Calculated properties

| compound | case | method | remark | Ru 3d5/2 binding energy (referenced to the Fermi level, calibrated to one measured line) [eV] | Ru 3d5/2 chemical shift referenced to the substrate's own Ru 3d5/2 line [eV] |
|---|---|---|---|---|---|
| Ru(0001), with a quarter layer of O in hcp hollows (2×2) | surface Ru atom (bonded to 9 Ru, and to 2 C of the adsorbate; 1.0 Å below the adsorbate-free surface's top heavy atom) beside intact adsorbed hexafluorobutadiene, coverage 0.99 per nm² | RPBE ΔSCF on r2SCAN+rVV10 geometries | its lab check passed, but had no case like this; at best metastable, as a reacted form is lower; a bond of the surface opens | 279.82 | -0.17 |